DFT-r2SCAN gives a tin-for-aluminum substitution in melt-quenched amorphous Al0.5N0.5 (mean over sites, Fermi level at the valence band's top, against grey Sn and fcc Al) (remark: the same calculation in HSE06 failed its lab check in oxides; a learned potential made the glass) a formation energy (charge +1) of 3.17 eV, a formation energy (charge 0) of 4.81 eV and a formation energy (charge -1) of 6.21 eV.